Computed values

[r²SCAN] HfRuSb (F-43m): mass density = 10.75 g/cm³, E_compound − E_competing phases = 58 meV per atom, cohesive energy Ec = 5.67 eV atom⁻¹, density of states at the Fermi level = 1.12 per eV per atom
[r²SCAN] V2Ac3N6 (I4/mmm, no. 139): mass density = 8.75 g/cm³, E_compound − E_competing phases = -39 meV per atom, cohesive energy Ec = 5.84 eV atom⁻¹, density of states at the Fermi level = 0.23 per eV per atom
[r²SCAN] Ca2LaMg2Ge2O8(AsO4) (I41/acd): mass density = 4.63 g/cm³, E_compound − E_competing phases = 1 meV per atom, cohesive energy Ec = 5.47 eV atom⁻¹
[r²SCAN+D4] emplectite CuBiS2: mass density = 6.46 g/cm³, E_compound − E_competing phases = -4 meV per atom [experimental value: density 6.38 g/cm³ (emplectite, 298 K, specific gravity)]
[optB86b-vdW] Mg2Dy15I16Cl31 (P1, no. 1): mass density = 4.33 g/cm³, E_compound − E_competing phases = 59 meV per atom
[r²SCAN] Zr8Ga3Ge11BiTe (Amm2, no. 38): mass density = 7.30 g/cm³, E_compound − E_competing phases = 17 meV per atom, cohesive energy Ec = 4.87 eV atom⁻¹, density of states at the Fermi level = 0.29 per eV per atom
[r²SCAN] Ga11V36BC12 (Pmm2, no. 25), ISPIN = 1: mass density = 6.46 g/cm³, cohesive energy Ec = 5.44 eV atom⁻¹, density of states at the Fermi level = 0.532 per eV per atom
[r²SCAN] Cd2Pd5Mn (C2/m, no. 12): mass density = 10.59 g/cm³, E_compound − E_competing phases = 21 meV per atom, cohesive energy Ec = 3.64 eV atom⁻¹, density of states at the Fermi level = 0.32 per eV per atom
[r²SCAN] Cd2PCl (I-42d, no. 122): mass density = 4.34 g/cm³, E_compound − E_competing phases = 41 meV per atom, cohesive energy Ec = 2.29 eV atom⁻¹
[r²SCAN] VHgAgO4 (C2/c, no. 15): mass density = 6.90 g/cm³, E_compound − E_competing phases = -10 meV per atom, cohesive energy Ec = 4.22 eV atom⁻¹
[r²SCAN+rVV10] NaRb2 (P63/mmc, no. 194): mass density = 1.48 g/cm³, E_compound − E_competing phases = 63 meV per atom, cohesive energy Ec = 0.87 eV atom⁻¹, density of states at the Fermi level = 0.71 per eV per atom
[r²SCAN] GaRh3MnSi (P3m1, no. 156): mass density = 9.58 g/cm³, E_compound − E_competing phases = 32 meV per atom, cohesive energy Ec = 5.24 eV atom⁻¹, density of states at the Fermi level = 0.42 per eV per atom